When the complex formed by a Hf substitutional on Al and a Ge substitutional on Al (Hf$_{Al}$–Ge$_{Al}$) in wurtzite AlN (space group #186) (charge -1, spin 1/2, about Cs symmetry, nucleus: N with 4 Al at 1.89 to 1.91 Å, 3.5 Å from the atom with the most spin, mean of 2 alike) is calculated with r²SCAN on HSE06 geometries (remark: in a test radical the isotropic part was over 25% off the all-electron value), the isotropic ¹⁴N hfcc is 6.77 MHz and the ¹⁴N anisotropic hyperfine constant b (A∥ = a + 2b) is 0.63 MHz.
We ran HSE06 on a B-on-N antisite defect (B$_{N}$) in h-BN (at the measured lattice, charge -1, spin 1/2, about C3v symmetry, nucleus: N with 3 B at 1.42 to 1.46 Å, 2.61 Å from the atom with the most spin, mean of 6 alike) and found that its isotropic ¹⁴N hfcc is -0.47 MHz, its ¹⁴N anisotropic hyperfine constant b (A∥ = a + 2b) is 0.52 MHz, its C$_Q$(¹⁴N) is -0.71 MHz, its asymmetry of the EFG tensor is 0.42, its spin density integrated over the atom's Voronoi cell is 0.011 electrons and its p-projected spin magnetization within the atom's PAW sphere is 0.005 electrons.